First-principles data

At the DFT (PBEsol) level, Ga substituting for Co in Fe7Co (Pmmm) (1 in 4) shows a substitution energy of -0.33 eV.

At the optB88-vdW level, a (110)-oriented Ru3B surface (Cmcm, orthorhombic) (t_film = 10.6 Å) shows a density of states within about 0.2 eV of the Fermi level of 0.955 states/eV per atom.

According to DFT (r2SCAN), a (110)-oriented TaIrSi surface (Pnma, orthorhombic) (t_film = 8.1 Å) has a work function of 4.53 eV.

At the PBEsol+DMFT level, a neutral magnesium interstitial in MgMnCr4Se8 (F-43m, cubic) (28 atoms/cell) shows a largest lasting moment of a d shell in the paramagnet of 4.705 μB and a largest instantaneous moment of a d shell of 4.739 μB.